Within r2SCAN+rVV10, an F atom (bonded to Ti; accepting an H bond from O; one of 4 alike) of intact adsorbed TiF4 on SiO<sub>2</sub>(0001) (α-quartz, 9.7 geminal silanols/nm²) (coverage 0.70 × 10¹⁴ cm⁻²) is found to have a bond length F-Ti of 1.85 Å, a hydrogen-bond length from H to its acceptor (accepted from O) of 1.98 Å and a height above the adsorbate-free surface's top heavy atom of 1.2 Å.